First-principles data

P_Al substitutional defect at the (101) symmetric [010]-tilt grain boundary in θ-CuAl2, replacing aluminum 3.1 Å from the grain-boundary plane, one solute atom for every 0.92 nm²; r2SCAN (remark: not checked against measurements; a lower structure of the clean boundary exists); ΔE_seg from a substitutional site in bulk CuAl2 (negative = attractive) -0.25 eV